Crystal  Space group  System  Functional  Remark  Substitution energy E_sub [eV]
monoclinic MgHg4Te5  Cm, No. 8  In_Hg center (site 3 of 4), on 1 of 12 sublattice sites  LDA  doubtful: it includes the strain energy of another functional's geometry  -0.2
hexagonal Mg2Ga  P63/mmc, No. 194  In_Mg center, on 1 of 36 sublattice sites  r2SCAN+D3(BJ)-ATM  doubtful  -0.2
PbFCl-type EuOCl  P4/nmm  H substituting for O, 1 in 8  SevenNet-0 (machine-learned potential)  -  2.0
monoclinic Hf2Mo3Ge4  P21/c, No. 14  Ga_Ge center (next to 1 Ge, 3 Hf and 5 Mo), on 1 of 16 sublattice sites  PBEsol  -  0.0
eta2-AlCu  -  Pd_Al center (next to 5 Al and 6 Cu), on 1 of 15 sublattice sites  r2SCAN  -  -0.4
CsFeF4  P4/nmm  Ra substituting for Cs (site 2 of 2), 1 in 4  GAM  not the ground state; doubtful: the cell's symmetry or starting geometry may have kept it from a lower structure  -3.1
pyrite-type PbO2  -  Ag_Pb center, on 1 of 8 sublattice sites  HSE06  doubtful: it includes the strain energy of another functional's geometry  5.2
rhombohedral Pt3In4  R-3m, No. 166  Ga_In center (7-fold site), on 1 of 16 sublattice sites  r2SCAN+SOC  doubtful: it includes the strain energy of another functional's geometry  -0.1